First-principles data

With r²SCAN+rVV10, we obtain for Ba3SiO (space group Pnma) a largest principal value of the r2SCAN BTE lattice thermal conductivity tensor at 300 K of 1.56 W/mK.